First-principles data

Formula	Space group	System	Functional	Remark	Result
zinc-blende aluminum arsenide	-	aluminum-vacancy-assisted migration of aluminum-site hafnium, path: the lowest for long-range travel, charge -2	DFT (r2SCAN)	not checked against measurements	migration barrier 1.84 eV; pressure derivative of the migration barrier, dE_m/dP 4.6 Å^3; biaxial strain sensitivity of the activation energy for migration, (001) plane, tension positive, signed minimum over orientations -60 meV/%; strain derivative of the migration barrier for biaxial strain in the (001) plane (tensile positive), maximum over orientations 52 meV/%; minimum strain derivative of the migration barrier over orientations, uniaxial stress along [110] (tensile strain positive) -40 meV/%; (∂Em/∂ε)_max over orientations, uniaxial stress along [110], tension positive 56 meV/%
zirconium diboride (ZrB2)	P6/mmm	vacancy-mediated silver diffusion, substitutional on the Zr site, paired with V_Zr	HSE06 on r2SCAN geometries	not checked against measurements; a hybrid on so coarse a k-mesh is unreliable in a metal; activation energies built on it missed their lab check	Em in the (001) plane 4.77 eV
WN	Pm-3m	Ga migration by the interstitial mechanism	optB86b-vdW on r2SCAN geometries	not checked against measurements	Em (3D) 5.24 eV; transition-state solution energy of Ga, highest saddle, vs. elemental bulk Ga 6.68 eV
trimolybdenum silicide (Mo3Si)	Pm-3n	vacancy-mediated chromium diffusion, substitutional on the Mo site, paired with V_Mo	PBEsol on r2SCAN geometries	not checked against measurements; activation energies built on it missed their lab check	Em (3D) 2.71 eV; peak energy of the highest impurity–vacancy exchange step, measured from the most strongly bound impurity–vacancy pair 2.71 eV
molybdenum monocarbide (MoC)	P-6m2	indium diffusing interstitially	DFT (r2SCAN)	not checked against measurements	Em in the (001) plane 2.10 eV; Em (3D), upper bound 3.71 eV; transition-state solution energy of In, highest saddle, vs. elemental bulk In 14.26 eV; energy of the true interstitial relative to the lowest-energy configuration, in which it occupies a host site 1.86 eV; interstitial migration energy Em along a path that never takes a substitutional site 3.25 eV
RuTi	Pm-3m	Li migration by the vacancy mechanism, on Ti's site, paired with a vacancy of Ti	optB86b-vdW on r2SCAN geometries	not checked against measurements; an upper bound; activation energies built on it missed their lab check	Em (3D) 2.61 eV; peak energy of the highest impurity–vacancy exchange step, measured from the most strongly bound impurity–vacancy pair 1.51 eV
niobium diboride (NbB2)	P6/mmm	vacancy-mediated palladium diffusion, substitutional on the Nb site, paired with V_Nb	PBEsol on r2SCAN geometries	not checked against measurements; an upper bound; activation energies built on it missed their lab check	Em in the (001) plane 5.21 eV; Em (3D), upper bound 8.18 eV; peak energy of the highest impurity–vacancy exchange step, measured from the most strongly bound impurity–vacancy pair 0.74 eV
diffusion of the interstitial C along the coincidence interface of Si-terminated NiSi2(111) with Ta-terminated WC-type TaN(0001)	-	7:12 heterointerface supercell, azimuthal angle 10.9°, misfit strain of -1% and -1% accommodated in TaN	DFT (r2SCAN)	this method missed its lab check; an idealized interface	migration barrier Em, [-101] direction 1.44 eV; migration barrier Em, [1-21] direction 1.44 eV; migration barrier along the easiest direction, referenced to bulk 0.87 eV; migration barrier in the easiest direction minus the bulk's, plus the segregation energy -1.85 eV
dinickel silicide (Ni2Si)	Pnma	vacancy-mediated tantalum diffusion, Ni-site species + V_Ni pair, cell setting with b < a < c	optB86b-vdW on r2SCAN geometries	not checked against measurements; activation energies built on it missed their lab check	activation energy for migration in the [010] direction 1.69 eV; Em (3D), upper bound 2.13 eV; peak energy of the highest impurity–vacancy exchange step, measured from the most strongly bound impurity–vacancy pair 1.43 eV
titanium diboride (TiB2)	P6/mmm	vacancy-mediated potassium diffusion, substitutional on the Ti site, paired with V_Ti	optB86b-vdW on r2SCAN geometries	not checked against measurements; activation energies built on it missed their lab check	Em in the (001) plane 5.09 eV; Em (3D), upper bound 8.33 eV; peak energy of the highest impurity–vacancy exchange step, measured from the most strongly bound impurity–vacancy pair 1.43 eV
sinoite (disilicon dinitride oxide)	-	zinc diffusing interstitially, path: the lowest for long-range travel along one line, charge +2	hybrid DFT (HSE06)	not checked against measurements	migration barrier 0.58 eV; pressure derivative of the migration barrier, dE_m/dP 11.4 Å^3; strain derivative of the migration barrier for biaxial strain in the (001) plane (tensile positive) -162 meV/%; strain sensitivity of the diffusion (migration) barrier, ∂Em/∂ε, uniaxial stress along [100], tension positive 24 meV/%
diffusion of the pair of substitutional Mg and a vacancy on Al sites in bulk θ-CuAl2	-	-	RPBE	not checked against measurements	migration energy 0.95 eV
TaSi2	P6222	Cd migration by the interstitial mechanism	optB86b-vdW on r2SCAN geometries	not checked against measurements	activation energy for migration in the [001] direction 1.17 eV; Em (3D) 1.19 eV; transition-state solution energy of Cd, highest saddle, vs. elemental bulk Cd 7.11 eV
diffusion of the O vacancy in bulk monoclinic ZrO2	-	Q = 0	DFT (PBEsol)	the same calculation in r2SCAN missed its lab check; not relaxed in its magnetic state	migration energy 1.42 eV
hafnium nitride (HfN)	Fm-3m	vacancy-mediated beryllium diffusion, substitutional on the Hf site, paired with V_Hf	optB86b-vdW on r2SCAN geometries	not checked against measurements; activation energies built on it missed their lab check	Em (3D) 3.49 eV; peak energy of the highest impurity–vacancy exchange step, measured from the most strongly bound impurity–vacancy pair 0.71 eV
zircon-type ZrSiO4	-	calcium diffusing interstitially, path: the lowest for long-range travel along one line, charge +2	DFT (PBEsol)	not checked against measurements	migration barrier 0.07 eV; pressure derivative of the migration barrier, dE_m/dP -0.5 Å^3; strain derivative of the migration barrier for biaxial strain in the (001) plane (tensile positive) -5 meV/%; strain sensitivity of the diffusion (migration) barrier, ∂Em/∂ε, uniaxial stress along [100], tension positive -2 meV/%
zirconium nitride (ZrN)	Fm-3m	vacancy-mediated beryllium diffusion, substitutional on the Zr site, paired with V_Zr	PBEsol on r2SCAN geometries	not checked against measurements; activation energies built on it missed their lab check	Em (3D) 3.31 eV; peak energy of the highest impurity–vacancy exchange step, measured from the most strongly bound impurity–vacancy pair 0.65 eV
vanadium aluminum carbide (V2AlC)	P63/mmc	tungsten diffusing interstitially	optB86b-vdW on r2SCAN geometries	not checked against measurements; a structure wasn't relaxed in its final electronic state	Em in the (001) plane 1.05 eV; Em (3D), upper bound 4.42 eV; transition-state solution energy of W, highest saddle, vs. elemental bulk W 5.59 eV; energy of the true interstitial relative to the lowest-energy configuration, in which it occupies a host site 0.32 eV; interstitial migration energy Em along a path that never takes a substitutional site 0.93 eV
cubic boron arsenide	F-43m	zinc diffusing interstitially, path: the lowest for long-range travel, charge +2	DFT (r2SCAN)	not checked against measurements	migration barrier 1.44 eV; pressure derivative of the migration barrier, dE_m/dP 2.8 Å^3; strain derivative of the migration barrier for biaxial strain in the (001) plane (tensile positive) -38 meV/%; minimum strain derivative of the migration barrier over orientations, uniaxial stress along [110] (tensile strain positive) -46 meV/%; (∂Em/∂ε)_max over orientations, uniaxial stress along [110], tension positive 9 meV/%
zinc-blende ZnS	F-43m	silicon diffusing interstitially, path: the lowest for long-range travel, charge 0	DFT (r2SCAN)	not checked against measurements	migration barrier 0.59 eV
diffusion of the pair of substitutional Cl and a vacancy on Al sites along the Σ5 (210)[001] symmetric tilt grain boundary in L12 Al3Sc	-	-	RPBE	not checked against measurements	migration barrier Em, [001] direction 1.47 eV; migration barrier Em, [1-20] direction 1.71 eV; migration barrier along the easiest direction, referenced to bulk 0.05 eV; migration barrier in the easiest direction minus the bulk's, plus the segregation energy -2.02 eV
zinc-blende gallium phosphide	F-43m	phosphorus-vacancy-assisted migration of phosphorus-site selenium, path: the lowest for long-range travel, charge -2	hybrid DFT (HSE06)	not checked against measurements	migration barrier 3.06 eV
dimolybdenum carbide (Mo2C)	Pbcn	vacancy-mediated silicon diffusion, substituting for Mo, with an Mo vacancy partner, cell setting a < c < b	optB86b-vdW on r2SCAN geometries	not checked against measurements; activation energies built on it missed their lab check	activation energy for migration in the [001] direction 2.91 eV; Em (3D), upper bound 2.91 eV; peak energy of the highest impurity–vacancy exchange step, measured from the most strongly bound impurity–vacancy pair 2.91 eV
Al3 Ni2	P-3m1	vacancy-mediated lanthanum diffusion, substitutional on the Al site, paired with V_Al	DFT (r2SCAN)	not checked against measurements; activation energies built on it missed their lab check	Em in the (001) plane 2.97 eV; Em (3D), upper bound 3.78 eV; peak energy of the highest impurity–vacancy exchange step, measured from the most strongly bound impurity–vacancy pair 2.97 eV
niobium trialuminide (NbAl3)	I4/mmm	vacancy-mediated titanium diffusion, substitutional on the Al site, paired with V_Al	RPBE on r2SCAN geometries	not checked against measurements; an upper bound; activation energies built on it missed their lab check	Em in the (001) plane 1.23 eV; Em (3D), upper bound 1.45 eV; peak energy of the highest impurity–vacancy exchange step, measured from the most strongly bound impurity–vacancy pair 0.84 eV
niobium disilicide (NbSi2)	P6222	manganese diffusing interstitially	DFT (r2SCAN)	not checked against measurements	activation energy for migration in the [001] direction 1.82 eV; Em (3D) 1.93 eV; transition-state solution energy of Mn, highest saddle, vs. elemental bulk Mn 4.00 eV
titanium monosilicide (TiSi)	Pnma	lithium diffusing interstitially, setting with b shortest and a longest	DFT (r2SCAN)	not checked against measurements	activation energy for migration in the [010] direction 1.65 eV; Em (3D) 2.10 eV; transition-state solution energy of Li, highest saddle, vs. elemental bulk Li 4.42 eV
nickel disilicide (NiSi2)	Fm-3m	osmium diffusing interstitially	RPBE on r2SCAN geometries	not checked against measurements	Em (3D) 3.89 eV; transition-state solution energy of Os, highest saddle, vs. elemental bulk Os 4.53 eV
Al1 C1 Ta2	P63/mmc	titanium diffusing interstitially	DFT (r2SCAN)	not checked against measurements; a lower, disordered structure isn't counted; a lower resting form isn't counted	Em in the (001) plane 1.13 eV; transition-state solution energy of Ti, highest saddle, vs. elemental bulk Ti 3.47 eV
dititanium nitride (Ti2N)	P42/mnm	vacancy-mediated palladium diffusion, substitutional on the Ti site, paired with V_Ti	DFT (r2SCAN)	not checked against measurements; activation energies built on it missed their lab check	Em (3D) 2.33 eV; peak energy of the highest impurity–vacancy exchange step, measured from the most strongly bound impurity–vacancy pair 1.07 eV
α-quartz germanium dioxide	-	chromium diffusing interstitially, path: the lowest for long-range travel along one line, charge +3	DFT (r2SCAN)	not checked against measurements	migration barrier 0.71 eV
diffusion of the pair of substitutional Ti and a vacancy on Si sites along the (112)[1-10] symmetric tilt grain boundary in C11b WSi2	-	-	DFT (r2SCAN)	not checked against measurements	migration barrier Em, [11-1] direction 4.43 eV